Computed values

- amorphous oxide with a metal composition of In:Ga:Zn = 2:1:2, O atom (bonded to 2 In, 1 Ga and 1 Zn; 2.52 Å from the defect) at an O vacancy holding one H (charge +1; as H on metal; the missing O was bonded to 1 In, 1 Ga and 2 Zn; nearest metals Zn at 2.0 Å, Zn at 2.0 Å, Ga at 2.2 Å, In at 2.9 Å and Zn at 3.1 Å): HSE06 on r2SCAN geometries (remark: such values missed their lab check; a learned potential made the glass; includes a lasting rearrangement of the glass) ¹⁷O quadrupolar coupling constant C_Q 2.97 MHz
- amorphous phase of InGaZnO₄ (270 K/ps quench), Ga atom (neighbours O at 1.88, 1.94, 2.02 and 2.05 Å; H at 1.59 Å; nearest metal Ga at 3.02 Å; 1.59 Å from the defect) at an O vacancy holding one H (charge -1; as H on metal; the missing O was bonded to 2 In and 2 Ga; nearest metals Ga at 1.8 Å, Ga at 2.3 Å, In at 2.5 Å, Zn at 3.4 Å and In at 3.5 Å): HSE06 ΔSCF on r2SCAN geometries (remark: not checked against measurements; a learned potential made the glass; the structure isn't a minimum in HSE06; it may ionize in a larger cell; metals trap two of the electrons, and in HSE06 such forms are almost never as stable as charge +1; includes a lasting rearrangement of the glass; without the cell's charged background, about 0.2 eV higher per unit of positive charge) XPS chemical shift ΔEb of the Ga 2p level relative to its mean in the defect-free film -0.19 eV
- amorphous oxide with a metal composition of In:Ga:Zn = 5:1:6, Ga atom (neighbours O at 1.81, 1.82 and 1.84 Å; H at 1.67 Å; nearest metal In at 3.12 Å; 1.66 Å from the defect) at an O vacancy holding two H (charge +2; as one H on metal and a hydroxyl; the missing O was bonded to 2 In and 1 Ga; nearest metals Ga at 1.7 Å, In at 2.1 Å, Zn at 3.2 Å, In at 3.3 Å and Zn at 3.4 Å): HSE06 ΔSCF on r2SCAN geometries (remark: not checked against measurements; a learned potential made the glass; without the cell's charged background, about 0.2 eV higher per unit of positive charge) XPS chemical shift ΔEb of the Ga 2p level relative to its mean in the defect-free film 0.43 eV
- reaction Mo(N(CH3)2)4(NH2)* → Mo(HN(CH3)2)(N(CH3)2)3(NH)* on Mo/N-terminated β-Mo2N(001): harmonic transition-state theory on optB88-vdW//rev-vdW-DF2 (remark: the same calculation in rev-vdW-DF2 missed its lab check on barriers) log10 of the forward rate constant in s⁻¹ at 200 °C 0.4, log10 of the forward rate constant in s⁻¹ at 300 °C 2.5, log10 of the forward rate constant in s⁻¹ at 400 °C 4.0, log10(k_rev/s⁻¹) at 300 °C -0.2
- gaseous CHCl2Br⁺, doublet, cation of: bromodichloromethane: ωB97X-D3(BJ) stockholder (Hirshfeld) charge on C 0.04 e, stockholder (Hirshfeld) charge on H 0.11 e, lowest Cl Hirshfeld atomic charge 0.14 e, highest q_Hirshfeld among the Cl atoms 0.26 e, stockholder (Hirshfeld) charge on Br 0.44 e, net Hirshfeld spin population at the C site 0.01
- GaN (gallium nitride), complex formed by a vacancy on the N sublattice and an In substitutional on Ga, charge +1, atom: In with 3 N at 2.15 to 2.16 Å, part of the defect: HSE06 ΔSCF on r2SCAN geometries (remark: such values missed their lab check, which had only other elements) In 3d core-level shift with respect to In_Ga in the 0 charge state 0.57 eV
- breaking of the Ge-O bond in a cluster model of GeO₂, Ge(OH)₃-OGe(OH)₃, on reaction with H₂PO₄⁻ in the aqueous phase, explicit solvation by 3 further H2O, 1 mol dm⁻³ etchant, by an associative mechanism: ωB97M-V/SMD//B3LYP-D4 (remark: this method missed its lab check; in ωB97M-V/SMD it lies below a neighboring minimum, so is no barrier from that side) Gibbs free energy of TS3 (Ge-O bond cleavage) relative to the separated reactants at 25 °C 13.3 kJ mol⁻¹
- Al₀.₂₅Ga₀.₇₅N(0001)–Al₂O₃ interface structure, O atom (bonded to 3 Al at 1.76 to 1.86 Å; 2.9 Å from the defect's centre; 1.3 Å into the amorphous Al2O3 from the interface at the N face (000-1) of Al0.25Ga0.75N) at an O vacancy (charge 0; 3.9 Å into the amorphous Al2O3 from the interface at the N face (000-1) of Al0.25Ga0.75N) in a stack: PBEsol ΔSCF on HSE06 geometries (remark: atoms' shifts narrowly missed their lab check; one small model of the interface; the glass has partly ordered) ΔEB(O 1s) referenced to the average line position inside the a-Al₂O₃ layer without the defect 0.23 eV, initial-state component of the O 1s binding-energy shift, referenced to the average peak position inside the pristine a-Al₂O₃ 0.52 eV, O 1s final-state shift, referenced to the mean peak position in the interior of the pristine amorphous Al₂O₃ -0.29 eV
- Mg/W co-substituted Pca2₁ Hf₀.₅Zr₀.₅O₂ (Mg on 3.12% of cation sites, W on 3.12% of cation sites), 0 GPa, Hf₁₅Zr₁₅MgWO₆₄ quasirandom supercell, single configuration: DFT-HSE06 (remark: not checked against measurements) calculated bandgap energy (counting any defect levels) 4.04 eV
- Cu₂O(100) with 5.6 bridging OH per 100 Å² (model for the native oxide on copper), reaction [C6H6N]* + MoCl5 → Cl* + [C6H6N]MoCl4 at a full inhibitor layer of aniline (bound by aniline + OH* → C6H6N* + H2O; 4.2 per nm²), lateral cell area: 1.43 nm²: optB88-vdW//r2SCAN+rVV10 (remark: not checked against measurements; a surface atom is drawn up, over an unknown barrier; from a constrained structure, not a true saddle; its electronic state is in doubt; the adsorbed precursor is ionized, so this holds only at about one per cell) activation barrier from the adsorbed state 2.36 eV
- gas-phase ligand-exchange reaction TaBr₅ + Al(C₂H₅)₃ → Ta(C₂H₅)Br₄ + Al(C₂H₅)₂Br: ωB97X-D3(BJ) length of the reacting Ta–Br bond in the first reactant 2.46 angstrom, BO_Mayer(Ta–Br) of the reacting bond in reactant 1 1.15, Hirshfeld atomic charge on tantalum in reactant 1 0.48 e, length of the aluminum–carbon bond that reacts in the second reactant 1.96 angstrom, Mayer bond order of the second reactant's reacting aluminum–carbon bond 1.03, aluminum partial charge in reactant 2 (Hirshfeld scheme) 0.57 e
- HfZrO4 (P-1), Er on Hf's site, an ordered alloy: r2SCAN with HSE06 band edges + a polaron self-interaction correction (remark: a charge may not be stable; the host's gap may be too narrow; the carriers probably lie mostly on the host's atoms; this method missed its lab check; 4f levels left out) (+/0) CTL above the VBM 0.69 eV, (+/0) CTL below the CBM 4.68 eV, (0/−) CTL above the VBM 0.71 eV, (0/−) CTL below the CBM 4.67 eV
- gaseous Ru(OMe), name: methoxoruthenium: B2GP-PLYP-D3(BJ)//ωB97X-D3(BJ) (remark: the doublet is spin-contaminated, so the true gap may differ much) electronic spin-state splitting E_doublet − E_quartet 0.60 eV
- carbon dangling bond (three silicon neighbors) with added hydrogen near the interface between SiO₂ and the polar faces of 4H-SiC (model 3), in the 4H-SiC, 0.9 Å away from interface 2 with SiO₂, C face (000-1): HISS (remark: one site in one model; shallow levels aren't counted; a lower structure may be missing) energetically favored charge state across the whole 4H-SiC bandgap 0.00 e
- reaction TiCpCl3(g) + 7/4 Si2H6(g) → TiSi2(s) + 3/2 SiCl2(g) + 5/2 C2H4(g) + 11/4 H2(g): r2SCAN+rVV10//rev-vdW-DF2 (remark: this method missed its lab check, putting depositions too far uphill) ΔEel for the reaction 2.85 eV, free energy change of the reaction at 200 °C, 1 bar of each gas 0.42 eV, free energy change of the reaction at 300 °C, 1 bar of each gas -0.09 eV, free energy change of the reaction at 400 °C, 1 bar of each gas -0.60 eV
- WOBr₄* → WOBr₃* + Br* on W(110): harmonic transition-state theory on rev-vdW-DF2 (remark: this method missed its lab check on barriers; a bond is so stretched that an adsorbate may be little more than its pieces; no saddle, as the path falls straight to the products; a reactant or product has no intact minimum) log₁₀(k_−1/s⁻¹), reverse step, per site with θ = 1 for each reacting adsorbate, T = 300 °C 2.4